DFT results

When LaIn3 in Pm-3m is calculated with DFT (PBE), the bulk modulus is 49 GPa.